Formula  Symmetry  Case  Method  HSE06 mean phonon thermal conductivity κ$_{ph}$ from the Boltzmann transport equation for 2 nm grains at room temperature with the mass of one atomic species altered [W/mK]
boron subphosphide  R-3m  temperature: 300, grain: 2, mass of: P, mass: 10.8  Boltzmann equation in the hybrid HSE06, with P's mass set to 10.8  3.06